Relaxed structures from a DFT study of Se on Ge's site at the perfect screw dislocation in Ge (Fd-3m)

They can include metastable forms and reference structures, such as a clean host or a free molecule. Learned potentials proposed many of the starting structures, and made any amorphous part.

The defect in the dipole's cell (Ge575Se, charge +1), relaxed in r2SCAN:
576
Lattice="21.2816 -19.7002 2.0054 20.7081 19.7002 -2.014 0 0 16.0607" pbc="T T T"
Ge 30.174 10.249 -1.003
Ge 27.841 9.472 -0.78
Ge 13.864 6.908 -0.669
Ge 13.87 9.368 -0.738
Ge 25.526 6.189 -0.57
Ge 16.189 10.205 -0.589
Ge 23.175 10.285 -0.573
Ge 16.189 12.666 -0.551
Ge 25.487 13.594 -0.611
Ge 18.553 6.138 -0.497
Ge 20.867 6.982 -0.487
Ge 20.858 9.443 -0.53
Ge 23.168 12.749 -0.517
Ge 18.503 13.508 -0.473
Ge 18.584 3.679 -0.351
Ge 18.48 15.967 -0.33
Ge 20.784 16.824 -0.31
Ge 16.444 0.378 -0.041
Ge 34.033 0.375 0.034
Ge 40.806 0.406 0.006
Ge 20.713 19.28 -0.048
Ge 5.835 0.474 0.085
Ge 25.752 -3.658 0.4
Ge 14.113 -2.938 0.372
Ge 5.713 2.923 0.374
Ge 36.086 3.631 0.422
Ge 30.056 0.617 0.549
Ge 28.076 -2.825 0.561
Ge 33.753 2.809 0.584
Ge 8.045 3.674 0.627
Ge 11.825 -6.296 0.749
Ge 11.834 -3.875 0.668
Ge 8.045 6.154 0.729
Ge 30.47 -6.958 0.863
Ge 31.352 6.969 0.883
Ge 10.361 9.422 1.001
Ge 31.358 9.432 0.954
Ge 9.472 -6.988 1.085
Ge 10.36 6.954 1.084
Ge 32.789 -6.167 1.219
Ge 28.996 6.28 1.211
Ge 12.698 10.192 1.227
Ge 32.799 -3.685 1.341
Ge 28.983 3.857 1.3
Ge 26.675 10.294 1.275
Ge 26.673 12.762 1.342
Ge 7.064 -2.773 1.438
Ge 12.75 2.799 1.398
Ge 15.051 6.103 1.384
Ge 24.357 7.01 1.447
Ge 17.364 9.4 1.435
Ge 24.35 9.472 1.416
Ge 15.069 3.642 1.54
Ge 22.041 6.169 1.527
Ge 17.369 6.94 1.484
Ge 19.68 10.242 1.478
Ge 19.672 12.701 1.527
Ge 15.022 13.475 1.451
Ge 21.984 13.546 1.515
Ge 4.749 -3.638 1.562
Ge 35.134 -2.94 1.61
Ge 26.704 2.919 1.585
Ge 10.751 -0.567 1.673
Ge 19.758 2.858 1.691
Ge 22.064 3.708 1.665
Ge 21.953 16.005 1.665
Ge 26.655 0.453 1.899
Ge 17.537 -0.452 2.027
Ge 35.09 -0.502 2.027
Ge 24.389 -0.396 1.981
Ge 2.287 0.441 1.99
Ge 12.968 0.371 1.959
Ge 19.838 0.402 1.968
Ge 37.376 0.38 2.035
Ge 6.971 -0.339 2.115
Ge 20.038 -16.838 2.283
Ge 22.344 -15.982 2.3
Ge 22.239 -3.695 2.297
Ge 17.594 -2.91 2.274
Ge 24.545 -2.842 2.34
Ge 22.321 -13.523 2.437
Ge 19.958 -6.998 2.439
Ge 22.273 -6.154 2.447
Ge 15.287 -3.754 2.381
Ge 37.271 2.829 2.379
Ge 4.542 3.742 2.388
Ge 17.661 -12.762 2.486
Ge 24.636 -12.682 2.511
Ge 17.65 -10.3 2.534
Ge 24.636 -10.22 2.544
Ge 19.968 -9.459 2.487
Ge 15.301 -6.212 2.525
Ge 15.339 -13.6 2.583
Ge 26.958 -6.917 2.616
Ge 10.624 -2.892 2.614
Ge 12.986 -9.498 2.74
Ge 26.953 -9.376 2.682
Ge 12.988 -7.046 2.743
Ge 29.314 -3.651 2.691
Ge 32.54 3.667 2.712
Ge 29.298 -6.125 2.81
Ge 9.198 3.008 2.761
Ge 32.543 6.133 2.822
Ge 9.1 0.599 3.047
Ge 30.175 10.269 3.019
Ge 30.065 0.641 3.115
Ge 33.988 -7.053 3.23
Ge 8.299 -6.129 3.163
Ge 11.548 6.113 3.162
Ge 8.313 -3.653 3.283
Ge 31.623 -2.884 3.349
Ge 30.182 3.058 3.257
Ge 11.55 3.642 3.31
Ge 27.835 7.038 3.274
Ge 13.871 9.383 3.282
Ge 27.839 9.494 3.263
Ge 13.874 6.922 3.351
Ge 16.193 10.207 3.429
Ge 23.172 10.278 3.44
Ge 25.483 13.58 3.392
Ge 18.545 6.131 3.516
Ge 25.519 6.204 3.453
Ge 20.861 6.975 3.525
Ge 20.854 9.436 3.483
Ge 16.189 12.666 3.469
Ge 23.165 12.739 3.495
Ge 18.502 13.51 3.545
Ge 36.296 -3.769 3.612
Ge 3.546 -2.835 3.631
Ge 16.26 2.82 3.61
Ge 25.532 3.744 3.584
Ge 38.6 -2.915 3.706
Ge 23.228 2.897 3.696
Ge 18.572 3.67 3.66
Ge 18.481 15.97 3.693
Ge 20.783 16.825 3.711
Ge 27.927 -0.343 3.899
Ge 38.573 -0.459 3.986
Ge 3.376 -0.391 3.989
Ge 20.997 -0.42 4.004
Ge 16.305 0.372 3.982
Ge 23.277 0.441 3.969
Ge 40.86 0.403 4.014
Ge 20.707 19.278 4.011
Ge 13.986 -0.488 4.094
Ge 33.981 0.381 4.08
Ge 5.634 0.46 4.066
Ge 23.519 -16.806 4.281
Ge 18.872 -16.022 4.33
Ge 18.763 -3.729 4.298
Ge 21.067 -2.875 4.272
Ge 31.773 -0.577 4.338
Ge 18.791 -6.188 4.44
Ge 25.741 -3.64 4.414
Ge 14.112 -2.937 4.387
Ge 5.709 2.923 4.392
Ge 36.078 3.65 4.448
Ge 18.839 -13.562 4.472
Ge 25.807 -13.501 4.521
Ge 21.154 -12.717 4.457
Ge 21.144 -10.256 4.497
Ge 23.462 -9.415 4.536
Ge 16.476 -7.026 4.52
Ge 23.454 -6.952 4.481
Ge 28.057 -2.781 4.538
Ge 14.168 -12.781 4.639
Ge 16.481 -9.487 4.558
Ge 25.774 -6.108 4.577
Ge 11.778 -3.686 4.644
Ge 33.76 2.813 4.605
Ge 28.128 -12.686 4.692
Ge 14.166 -10.325 4.7
Ge 28.129 -10.228 4.705
Ge 7.989 3.859 4.683
Ge 11.782 -6.165 4.75
Ge 7.999 6.278 4.76
Ge 30.469 -6.989 4.884
Ge 31.352 6.967 4.898
Ge 30.459 -9.45 4.958
Ge 10.365 9.422 5.018
Ge 31.355 9.43 4.967
Ge 9.466 -6.965 5.111
Ge 10.354 6.964 5.093
Ge 32.823 -6.299 5.218
Ge 29.022 6.203 5.241
Ge 32.836 -3.877 5.286
Ge 29.01 3.745 5.345
Ge 12.7 10.187 5.261
Ge 26.657 10.32 5.296
Ge 7.074 -2.814 5.42
Ge 12.761 2.762 5.447
Ge 15.048 6.093 5.405
Ge 24.343 9.476 5.434
Ge 26.657 12.775 5.365
Ge 22.032 6.174 5.543
Ge 17.37 6.933 5.503
Ge 24.345 7.016 5.466
Ge 17.364 9.396 5.452
Ge 19.683 10.239 5.494
Ge 19.676 12.701 5.542
Ge 15.018 13.478 5.469
Ge 21.992 13.548 5.53
Ge 4.755 -3.659 5.564
Ge 35.114 -2.943 5.613
Ge 26.697 2.929 5.599
Ge 15.077 3.624 5.565
Ge 9.068 0.553 5.69
Ge 19.749 2.861 5.704
Ge 22.053 3.715 5.68
Ge 21.963 16.01 5.68
Ge 26.771 0.475 5.893
Ge 17.532 -0.454 5.993
Ge 35.184 -0.483 5.988
Ge 6.852 -0.386 5.981
Ge 24.47 -0.385 5.991
Ge 19.814 0.404 5.959
Ge 37.443 0.372 6.036
Ge 12.851 0.326 6.125
Ge 2.294 0.437 6.066
Ge 20.051 -16.843 6.3
Ge 22.355 -15.992 6.315
Ge 22.243 -3.687 6.315
Ge 17.587 -2.91 6.281
Ge 15.282 -3.757 6.401
Ge 24.55 -2.833 6.363
Ge 37.279 2.818 6.383
Ge 4.539 3.741 6.403
Ge 22.329 -13.532 6.453
Ge 17.662 -12.752 6.504
Ge 24.642 -12.691 6.527
Ge 19.97 -9.452 6.506
Ge 19.96 -6.992 6.459
Ge 15.302 -6.216 6.533
Ge 22.275 -6.148 6.465
Ge 15.344 -13.589 6.609
Ge 17.653 -10.292 6.552
Ge 24.633 -10.232 6.558
Ge 26.949 -6.953 6.623
Ge 9.198 2.877 6.63
Ge 12.98 -9.491 6.726
Ge 26.958 -9.418 6.69
Ge 12.979 -7.031 6.708
Ge 29.266 -3.671 6.663
Ge 32.507 3.644 6.724
Ge 29.273 -6.141 6.813
Ge 10.627 -3.019 6.778
Ge 32.526 6.118 6.837
Ge 31.71 -0.622 6.943
Ge 30.172 10.258 7.033
Ge 10.722 -0.609 7.062
Ge 8.278 -6.124 7.189
Ge 31.618 -3.037 7.199
Ge 11.527 6.11 7.172
Ge 33.99 -7.066 7.273
Ge 8.275 -3.655 7.333
Ge 30.175 2.918 7.322
Ge 11.51 3.637 7.295
Ge 27.825 7.052 7.257
Ge 13.869 9.368 7.303
Ge 27.834 9.497 7.26
Ge 13.865 6.908 7.368
Ge 16.189 10.204 7.444
Ge 25.489 13.59 7.424
Ge 18.554 6.138 7.537
Ge 25.517 6.205 7.463
Ge 20.869 6.981 7.547
Ge 20.859 9.442 7.504
Ge 23.176 10.285 7.461
Ge 16.187 12.665 7.482
Ge 23.169 12.748 7.516
Ge 36.287 -3.764 7.614
Ge 3.567 -2.84 7.639
Ge 16.28 2.827 7.639
Ge 25.526 3.748 7.602
Ge 18.502 13.507 7.558
Ge 38.588 -2.914 7.723
Ge 23.221 2.897 7.705
Ge 18.586 3.679 7.684
Ge 18.477 15.967 7.701
Ge 20.781 16.823 7.722
Ge 33.828 0.305 7.929
Ge 23.259 0.439 7.95
Ge 38.526 -0.463 8.033
Ge 3.52 -0.392 8.018
Ge 20.966 -0.419 8.003
Ge 27.814 -0.39 7.986
Ge 16.448 0.38 7.994
Ge 40.806 0.402 8.047
Ge 20.707 19.279 7.992
Ge 14.19 -0.472 8.077
Ge 5.837 0.473 8.12
Ge 30.012 0.599 8.18
Ge 23.515 -16.805 8.311
Ge 18.873 -16.022 8.341
Ge 18.756 -3.724 8.312
Ge 21.061 -2.874 8.285
Ge 25.744 -3.663 8.424
Ge 14.115 -2.936 8.404
Ge 5.713 2.923 8.407
Ge 36.061 3.618 8.444
Ge 18.841 -13.563 8.483
Ge 25.808 -13.502 8.547
Ge 21.154 -12.72 8.468
Ge 21.144 -10.261 8.511
Ge 23.46 -9.421 8.55
Ge 16.467 -7.027 8.538
Ge 23.451 -6.961 8.496
Ge 18.782 -6.185 8.456
Ge 16.475 -9.488 8.575
Ge 25.768 -6.125 8.587
Ge 28.057 -2.818 8.563
Ge 33.745 2.749 8.574
Ge 14.15 -12.771 8.654
Ge 14.148 -10.303 8.713
Ge 28.124 -10.216 8.75
Ge 11.836 -3.872 8.699
Ge 8.045 3.674 8.66
Ge 28.121 -12.668 8.759
Ge 11.827 -6.292 8.781
Ge 8.045 6.154 8.761
Ge 30.461 -6.985 8.889
Ge 31.351 6.97 8.915
Ge 30.46 -9.447 8.972
Ge 10.359 9.424 9.034
Ge 31.36 9.432 8.986
Ge 9.472 -6.981 9.118
Ge 10.359 6.956 9.117
Ge 32.79 -6.224 9.219
Ge 28.996 6.28 9.237
Ge 32.793 -3.774 9.278
Ge 28.989 3.862 9.308
Ge 12.692 10.205 9.267
Ge 26.677 10.293 9.322
Ge 12.751 2.801 9.431
Ge 15.05 6.108 9.422
Ge 26.675 12.761 9.382
Ge 7.065 -2.774 9.471
Ge 17.37 6.941 9.518
Ge 24.357 7.013 9.486
Ge 17.362 9.402 9.468
Ge 24.35 9.474 9.453
Ge 19.679 10.242 9.511
Ge 15.012 13.485 9.477
Ge 21.983 13.546 9.548
Ge 4.751 -3.641 9.596
Ge 35.095 -2.946 9.613
Ge 26.708 2.924 9.597
Ge 15.069 3.645 9.576
Ge 22.042 6.169 9.564
Ge 19.67 12.702 9.559
Ge 10.753 -0.565 9.706
Ge 19.762 2.858 9.728
Ge 22.068 3.708 9.705
Ge 21.951 16.004 9.697
Ge 26.624 0.463 9.92
Ge 34.945 -0.501 9.976
Ge 24.371 -0.393 10.005
Ge 2.283 0.44 10.027
Ge 12.97 0.372 9.992
Ge 19.841 0.403 10.013
Ge 37.272 0.359 10.036
Ge 17.54 -0.451 10.066
Ge 6.974 -0.339 10.149
Ge 20.037 -16.842 10.319
Ge 22.342 -15.986 10.334
Ge 22.239 -3.696 10.327
Ge 17.596 -2.91 10.308
Ge 15.288 -3.753 10.414
Ge 24.543 -2.838 10.365
Ge 37.243 2.811 10.401
Ge 4.542 3.744 10.421
Ge 22.319 -13.527 10.47
Ge 17.654 -12.767 10.514
Ge 24.633 -12.687 10.542
Ge 19.966 -9.461 10.518
Ge 19.957 -6.999 10.471
Ge 22.272 -6.155 10.478
Ge 15.333 -13.611 10.609
Ge 17.648 -10.304 10.565
Ge 24.632 -10.227 10.574
Ge 26.952 -6.931 10.639
Ge 15.302 -6.212 10.557
Ge 10.625 -2.891 10.646
Ge 26.946 -9.386 10.71
Ge 29.318 -3.672 10.672
Ge 30.145 0.561 10.736
Ge 32.538 3.633 10.702
Ge 12.986 -9.497 10.772
Ge 12.989 -7.045 10.775
Ge 29.282 -6.133 10.825
Ge 9.199 3.01 10.793
Ge 32.546 6.101 10.84
Ge 9.103 0.6 11.08
Ge 30.178 10.261 11.052
Ge 8.3 -6.128 11.197
Ge 31.628 -2.873 11.205
Ge 30.195 2.948 11.2
Ge 11.548 6.117 11.195
Ge 33.975 -7.037 11.265
Ge 8.315 -3.653 11.316
Ge 11.55 3.646 11.342
Ge 27.853 7.007 11.318
Ge 13.864 9.4 11.32
Ge 27.848 9.472 11.304
Ge 13.871 6.934 11.387
Ge 25.483 13.58 11.427
Ge 18.546 6.131 11.549
Ge 25.528 6.196 11.488
Ge 20.854 9.436 11.516
Ge 16.189 10.215 11.459
Ge 23.171 10.278 11.474
Ge 16.182 12.676 11.496
Ge 23.165 12.739 11.527
Ge 36.277 -3.756 11.62
Ge 16.262 2.819 11.642
Ge 25.553 3.736 11.612
Ge 20.862 6.975 11.559
Ge 18.496 13.516 11.574
Ge 38.583 -2.911 11.729
Ge 3.545 -2.836 11.663
Ge 23.245 2.893 11.731
Ge 18.574 3.669 11.694
Ge 18.47 15.977 11.716
Ge 20.775 16.828 11.74
Ge 28.028 -0.308 11.824
Ge 38.507 -0.454 11.991
Ge 3.378 -0.391 12.021
Ge 21.017 -0.419 12.049
Ge 16.306 0.371 12.017
Ge 23.305 0.437 12.016
Ge 40.815 0.402 12.038
Ge 20.693 19.282 12.026
Ge 13.987 -0.489 12.127
Ge 33.778 0.287 12.075
Ge 5.636 0.461 12.098
Ge 23.519 -16.806 12.314
Ge 18.768 -3.73 12.331
Ge 21.075 -2.876 12.305
Ge 31.516 -0.676 12.271
Ge 18.849 -16.033 12.358
Ge 25.767 -3.63 12.43
Ge 14.112 -2.938 12.419
Ge 5.711 2.925 12.423
Ge 18.829 -13.57 12.501
Ge 21.147 -12.721 12.487
Ge 21.143 -10.258 12.528
Ge 23.46 -6.948 12.511
Ge 18.792 -6.189 12.472
Ge 28.082 -2.745 12.511
Ge 36.036 3.62 12.468
Ge 25.808 -13.498 12.552
Ge 16.479 -9.49 12.588
Ge 23.462 -9.413 12.566
Ge 16.477 -7.029 12.551
Ge 25.782 -6.1 12.6
Ge 33.72 2.741 12.606
Ge 14.163 -12.79 12.663
Ge 28.129 -12.68 12.724
Ge 14.165 -10.334 12.729
Ge 28.132 -10.221 12.735
Ge 11.779 -3.688 12.676
Ge 7.99 3.864 12.714
Ge 11.782 -6.168 12.782
Ge 8.001 6.284 12.79
Ge 30.469 -6.969 12.904
Ge 31.362 6.938 12.918
Ge 30.46 -9.433 12.989
Ge 10.365 9.436 13.047
Ge 31.358 9.409 12.996
Ge 9.467 -6.97 13.144
Ge 10.355 6.974 13.124
Ge 32.811 -3.784 13.237
Ge 32.809 -6.234 13.254
Ge 29.055 6.114 13.269
Ge 12.691 10.223 13.298
Ge 26.661 10.312 13.327
Ge 29.067 3.617 13.358
Ge 15.048 6.092 13.433
Ge 26.658 12.769 13.396
Ge 7.073 -2.814 13.452
Ge 12.76 2.761 13.477
Ge 17.368 6.935 13.532
Ge 24.35 7.008 13.497
Ge 17.362 9.399 13.48
Ge 24.346 9.47 13.466
Ge 19.681 10.242 13.523
Ge 15.016 13.486 13.502
Ge 4.755 -3.659 13.597
Ge 35.106 -2.939 13.638
Ge 26.725 2.907 13.626
Ge 15.076 3.623 13.594
Ge 22.035 6.17 13.574
Ge 19.674 12.704 13.569
Ge 21.989 13.551 13.559
Ge 9.068 0.553 13.72
Ge 19.755 2.859 13.735
Ge 22.062 3.71 13.71
Ge 21.961 16.013 13.707
Ge 26.892 0.458 13.889
Ge 17.538 -0.457 14.026
Ge 35.108 -0.476 13.962
Ge 6.853 -0.386 14.011
Ge 24.552 -0.388 14.025
Ge 19.822 0.402 13.995
Ge 2.285 0.44 14.089
Ge 37.387 0.374 14.063
Ge 12.848 0.326 14.155
Ge 20.039 -16.842 14.325
Ge 22.347 -15.991 14.343
Ge 22.258 -3.686 14.345
Ge 17.588 -2.912 14.312
Ge 15.282 -3.76 14.431
Ge 24.575 -2.836 14.386
Ge 37.264 2.822 14.403
Ge 4.54 3.745 14.431
Ge 22.328 -13.529 14.481
Ge 17.648 -12.765 14.532
Ge 19.967 -9.456 14.536
Ge 19.963 -6.993 14.489
Ge 22.28 -6.148 14.495
Ge 15.328 -13.613 14.634
Ge 24.644 -12.683 14.556
Ge 17.648 -10.301 14.581
Ge 24.64 -10.221 14.588
Ge 15.3 -6.22 14.563
Ge 26.968 -9.399 14.719
Ge 12.978 -7.039 14.739
Ge 26.964 -6.926 14.651
Ge 29.254 -3.609 14.673
Ge 9.199 2.878 14.659
Ge 32.526 3.619 14.746
Ge 12.979 -9.501 14.755
Ge 29.298 -6.1 14.841
Ge 10.625 -3.021 14.808
Ge 32.527 6.102 14.871
Ge 10.72 -0.611 15.091
Ge 8.278 -6.127 15.219
Ge 11.527 6.111 15.2
Ge 33.973 -7.015 15.31
Ge 31.632 -3.048 15.259
Ge 11.509 3.637 15.324
Ge 27.842 7.016 15.268
Ge 8.275 -3.657 15.363
Se 31.821 -0.527 15.374
Ge 30.225 2.867 15.429
Ge 36.282 -3.756 15.641
Ge 25.544 3.73 15.627
Ge 3.565 -2.837 15.667
Ge 16.279 2.824 15.664
Ge 23.233 2.891 15.734
Ge 38.586 -2.91 15.754
Ge 38.523 -0.457 16.042
Ge 3.517 -0.388 16.041
Ge 20.991 -0.42 16.03
Ge 23.298 0.432 15.971
Ge 14.186 -0.474 16.104
Ge 27.903 -0.404 16.054
Ge 23.514 -16.802 16.337
Ge 18.76 -3.724 16.341
Ge 21.068 -2.875 16.313
Ge 18.864 -16.023 16.369
Ge 18.837 -13.564 16.511
Ge 21.152 -12.719 16.496
Ge 21.145 -10.259 16.54
Ge 23.457 -6.956 16.526
Ge 18.783 -6.186 16.485
Ge 25.811 -13.496 16.576
Ge 16.473 -9.491 16.604
Ge 23.463 -9.417 16.58
Ge 16.467 -7.029 16.567
Ge 25.778 -6.12 16.619
Ge 14.15 -12.781 16.684
Ge 14.146 -10.31 16.743
Ge 28.124 -12.658 16.789
Ge 28.13 -10.203 16.78
Ge 30.466 -9.429 17.004
